Calculated properties

With r2SCANh, we obtain for orthorhombic zinc silicon phosphide (Pna2<sub>1</sub>) (uniaxial [100] strain of -1.5%) an E<sub>onset</sub> (α = 10 μm⁻¹) of 3.480 eV, a reflectivity R(λ = 589 nm) of 27.50 %, a n at 589 nm of 3.205, an extinction coefficient k at 589 nm of 0.000, a n at 193 nm of 2.174 and an extinction coefficient k at 193 nm of 2.814. As measured, unstrained ZnSiP2 (I-42d) has a refractive index of 3.06 (at 900 nm, in the basal plane, 300 K).
With PBEsol, we obtain for CdMnSi (P4/nmm) (remark: not the ground state) a lowest optical phonon frequency at Γ (imaginary shown as negative) of 88.96 cm⁻¹.
Calculations on Mo2S2SeTe (P3m1) (-1% biaxial strain in the (0001) plane) with r2SCAN+D3(BJ) yield a unit-cell edge length a of 3.256 Å, a c-axis length of 12.93 Å, a ρ of 6.472 g/cm3, a mean nearest-neighbour distance of 2.475 Å, a min. Te–1NN distance of 2.697 Å and a distance from Te to its farthest first-shell neighbor of 2.697 Å.
With MS-B86bl, we obtain for tetragonal YbNi<sub>2</sub>As<sub>2</sub> (I4/mmm) ((100) in-plane biaxial strain of +2%) a V/N of 16 A^3/atom.
With PBEsol, we obtain for orthorhombic TaVNi<sub>4</sub> (Pmmn) a near-Fermi-level density of states (DOS, window half-width ≈ 0.4 eV) of 0.667 states/eV per atom.
With BEEF-vdW, we obtain for monoclinic IrSnSe<sub>4</sub> (P2/m) a formation energy per atom of -0.3 eV per atom.
With PBEsol, we obtain for tetragonal Cr<sub>3</sub>FeAl<sub>4</sub> (P4/mmm) (remark: not the ground state) a magnetic moment per atom of 1.1 μB/atom.
Calculations on cubic Ti<sub>4</sub>Rh<sub>4</sub>Sb<sub>3</sub>As (P-43m) with r2SCAN yield an effective mass of electrons of 0.61 m_e.